Computed values

HISS predicts that a silicon dangling bond with back bonds to two silicon atoms and one oxygen atom near the interface of HfO2/nitrided SiO2 on (001) silicon (0.4 Å into the Si from interface 1, the upper (001) face of Si against SiO2, total charge 0, reaction: Si• + H2 → Si-H + H) (remark: one path at one site in one model; the released atom ends up bonded, not free; the same calculation in HSE06 missed its lab check) has an activation barrier in the forward direction of 0.86 eV.
RPBE predicts that an O vacancy near the interface of amorphous SiO2 on amorphous InGaZnO4 (model 2) (0.5 Å into the amorphous InGaZnO4 from interface 2, total charge 0, reaction: among the atoms of the O vacancy + H2, a step that breaks In-Si, Zn-O and H-H and forms In-O, In-O, In-O, In-H, Zn-O, Zn-O and Si-H) (remark: one path at one site in one model; a more direct path may be much lower; not checked against measurements) has an activation barrier in the forward direction of 1.29 eV and an Ea,rev of 2.18 eV.